Cu4AgRu2 [R3m], (0001) biaxial strain, ε = +2.25% / PET-OMAD-S (machine-learned potential) / volume 13.2 Å³ per atom
Mg2AgAlS4 [Aem2] / HSE06 / energy relative to the I-42m ordering 29.79 meV atom⁻¹
BiTlKH [P3m1], lattice parameters set to KInBiH values / PET-OMat-S (machine-learned potential) / shear modulus (VRH average) 8.65 GPa / E_Hill 22.42 GPa / C11 41.13 GPa / C12 19.77 GPa / C13 11.85 GPa / C33 17.14 GPa
NbCo4Pt [F-43m] / r2SCAN / density of states within about 0.2 eV of the Fermi energy 1.052 states/eV per atom / spin polarisation near the Fermi level -66.74 % / maximum site-projected spin moment 1.891 μB
WTiS2Se2 [P-3m1], (0001)-plane biaxial strain: +1%, cell clamped out of plane / LDA / density of states within about 0.4 eV of the Fermi energy 0.307 states/eV per atom
Cu3Au4Ni [Pmmm] / PBEsol / density of states within about 0.2 eV of the Fermi energy 0.431 states/eV per atom
Al4BN4Sb [R3m] / MACE-MPA-0 (machine-learned potential) / heat of formation -0.79 eV per atom
Ti2YN3 [I4/mmm], (001) biaxial strain, ε = +1% / TM / calculated band gap 0.00 eV
GaMoNb4 [P4/mcc], lattice parameters set to Hf4MoGa values / PBEsol / calculated band gap 0.00 eV
In2AlSe3 [P1], +1.2% strain applied along the [010] axis / SevenNet-0+D3(BJ) (machine-learned potential) / E(ε) − E(0) 0.725 meV atom⁻¹ / uniaxial stress (+ tensile, − compressive) 0.682 GPa
stannous telluride [Pnma], -0.5% strain applied along the [010] axis / r2SCAN+rVV10 / calculated E_g (direct) 0.723 eV [experiment: unstrained SnTe (Fm-3m): band gap = 0.3 eV (0 K)]
Mg2CdZnO4 [P3m1] / HSE06 / calculated band gap 2.24 eV